[HSE12s] Cu3Mn (R-3m) (remark: not the ground state): density of states N(E) averaged over approximately EF ± 0.2 eV = 0.326 states/eV per atom, spin polarization near the Fermi level = -30.71 %, maximum spin magnetic moment on a single atom = 4.512 Bohr magnetons
[r²SCAN+rVV10] Al3Ni2 (Immm, No. 71), biaxial ε∥ = +2%, (100) plane: density of states N(E) averaged over approximately EF ± 0.2 eV = 0.417 states/eV per atom, ΔE vs. the undeformed cell = 8.230 meV atom⁻¹, ⟨σ∥⟩ (tension positive) = 4.976 GPa
[HSE] SrIn3 (R-3m, No. 166): density of states N(E) averaged over approximately EF ± 0.2 eV = 0.339 states/eV per atom, Fermi velocity averaged over the Fermi surface = 7.367 10⁵ m/s
[GGA-PBEsol] A15 Ti3Pt, at 3 GPa: density of states N(E) averaged over approximately EF ± 0.2 eV = 1.193 states/eV per atom